1. NdTm4OsTe4 (Cm), compare: mixture: GGA-PBEsol (remark: 4f moments left out) largest magnetic moment on any atom in GGA-PBEsol 0.00 μB
2. PrCo2As2 (I4/mmm), compare: mixture: GGA-PBEsol (remark: 4f moments left out) largest magnetic moment on any atom in GGA-PBEsol 0.75 μB